{"compound": "MnCoS2", "space_group": "P-4m2", "system": "sheet, 3 layers", "method": "rev-vdW-DF2", "work function [eV]": 5.09}
{"compound": "Ta2WN3", "space_group": "P-6m2", "system": "(11-20) surface, 8.7 Å film", "method": "DFT (PBEsol)", "work function [eV]": 4.58}
{"compound": "Ti3MoIr", "space_group": "Cmcm", "system": "(001) slab, 4.4 Å film", "method": "MS0", "work function [eV]": 4.32}
{"compound": "Pt2B", "space_group": "Pnnm", "system": "(010) slab, 5.6 Å film", "method": "DFT (r2SCAN)", "work function [eV]": 5.08}
{"compound": "SrMg5In2", "space_group": "Immm", "system": "(010) surface, 4.3 Å film", "method": "TM", "work function [eV]": 3.23}
{"compound": "Ti2VSi2", "space_group": "P4/mbm", "system": "(100) slab, 9.6 Å film", "method": "DFT (r2SCAN)", "remark": "doubtful", "work function [eV]": 4.03}
{"compound": "Au6Ag2Zn3", "space_group": "C2/m", "system": "(001) slab, 10.3 Å film", "method": "rVV10+SOC", "work function [eV]": 4.80}
{"compound": "PdPt2Sb2", "space_group": "R-3m", "system": "(10-11) slab, 10.3 Å film", "method": "HSEsol", "work function [eV]": 4.93}
{"compound": "CaPdAgSi2", "system": "(100)-cut slab, about 10 Å thick", "method": "hybrid DFT (HSE06)", "work function [eV]": 4.12}
{"compound": "ZrTe2", "space_group": "P63mc", "system": "sheet, 2 layers", "method": "DFT (LDA)", "remark": "doubtful: the result may have an error that comes from the set-up or the analysis", "work function [eV]": 5.16}
{"compound": "AuCu2Sn3", "space_group": "P-3m1", "system": "(10-10) slab, 10.9 Å film", "method": "DFT (r2SCAN)", "work function [eV]": 4.46}
{"compound": "TiPtGe2", "space_group": "Pmc21", "system": "(010) surface, 19.3 Å film", "method": "r²SCAN+rVV10", "work function [eV]": 4.89}
{"compound": "RhCu5", "system": "(010)-cut slab, about 7 Å thick, with Ni for the outermost Cu", "method": "HSE12s", "remark": "doubtful", "work function [eV]": 4.35}
{"compound": "AuBi2Sb", "space_group": "R-3m", "system": "(10-10) slab, 6.2 Å film", "method": "hybrid DFT (HSE06)", "remark": "doubtful", "work function [eV]": 4.48}
{"compound": "SrPt2Zn4", "space_group": "P42/mnm", "system": "(100) surface, 11.5 Å film", "method": "r²SCAN+SOC", "work function [eV]": 4.02}
{"compound": "Mg2PdAu8", "space_group": "C2/m", "system": "(001) slab, 6.2 Å film", "method": "DFT (r2SCAN)", "work function [eV]": 4.80}
{"compound": "CeAgSi2", "space_group": "Cmcm", "system": "(001) slab, 8.3 Å film", "method": "DFT (PBEsol)", "work function [eV]": 3.89}
{"compound": "Nb5Pt4Cu", "space_group": "P4/mmm", "system": "(110) slab, 3.9 Å film", "method": "hybrid DFT (HSE06)", "work function [eV]": 4.16}
{"compound": "Sc5HfZn6", "space_group": "Cmmm", "system": "(010) slab, 14.0 Å film", "method": "hybrid DFT (HSE06)", "work function [eV]": 3.86}
{"compound": "Hf3Se2", "space_group": "I4/mmm", "system": "isolated sheet, 1 layer", "method": "optB86b-vdW", "remark": "doubtful", "work function [eV]": 4.02}
{"compound": "Ta8Pd", "space_group": "I4/mmm", "system": "(100) slab, 19.3 Å film", "method": "HISS", "work function [eV]": 3.81}
{"compound": "AuAg", "space_group": "Imma", "system": "(001) slab, 14.2 Å film", "method": "MS-B86bl", "work function [eV]": 4.59}
{"compound": "Hf4NiAl", "space_group": "P4/mcc", "system": "(101) slab, 8.1 Å film", "method": "DFT (LDA)", "work function [eV]": 3.54}
{"compound": "Sc4Rh5In", "space_group": "P4/mmm", "system": "(101) slab, 12.6 Å film", "method": "HISS", "work function [eV]": 3.26}